At the r2SCAN+rVV10 with PBEsol's Born charges and ε∞ level, a perovskite (SrZrO3)_8 cell with 1 O missing and Na occupying 2 of the Sr positions (lowest-energy config. found, stress = 0, SG Pm, pseudocubic a ≤ b ≤ c, single domain, 0 K, const. strain) (remark: this method missed its lab check; the cell is polar, so this may be a frozen ferroelectric's response; its force constants are noisier than usual) shows a lowest principal value of the static dielectric constant κ of 26.2, an intermediate principal value of the static permittivity tensor of 32.4 and a largest principal static dielectric constant of 32.7.

According to RPBE on r2SCAN+rVV10 geometries, a shorted capacitor of polar (Pca21) ZrO2 (001) between IrAl(110) electrodes (8 cation planes thick, CsCl-type IrAl strained to fit the film, abrupt single-domain model, polarization counted from cubic fluorite, polarized from bottom to top, with one O moved from the film's outermost layer into the electrode at the top interface, one per 80 Å², neutral cell) (remark: the same calculation in r2SCAN+rVV10 missed its lab check) has an energy to transfer that O atom into the electrode of 3.59 eV.

According to HSE06, an N vacancy near the interface of SiO2 on Si3N4 (model 2) (4.9 Å from interface 2 in a-Si3N4, coordinated by 3 Si) (remark: one site in one model; not converged with the cell's size; this method missed its lab check) has an effective correlation energy U_eff at charge state 0 of -0.61 eV, an effective correlation energy U_eff at charge state -1 of 2.06 eV and an effective correlation energy U_eff at charge state -2 of -0.99 eV.

According to r2SCAN, a defect pair of an oxygen interstitial and phosphorus incorporated on the germanium sublattice (O_i–P_Ge) in zinc-blende Si0.5Ge0.5 (an ordered alloy, charge +1, Cs symmetry, local vibrational mode: the 4th highest of 7) has a harmonic wavenumber of 433 cm^-1.